Simulation summary

[r2SCAN on HSE06 geometries] 4H-SiC (P63mc), Al on Si's site next to Be on Si's site, 4H polytype, charge -1, spin 1, on the hexagonal site of Si and the hexagonal site of Si, about C1 symmetry (remark: the ground state is unsure): spin population summed over all Al atoms = 0.03 electrons, spin population summed over all Be atoms = 0.10 electrons, spin population summed over all C atoms = 1.82 electrons, spin population summed over all Si atoms = 0.06 electrons